First-principles data

monoclinic lithium metaborate, -2.25% strain along [001], no Poisson relaxation / PBEsol / average nearest-neighbor distance: 1.493 angstrom / shortest O–neighbor distance in the first coordination shell: 1.331 angstrom / longest O bond length in the first coordination shell: 1.412 angstrom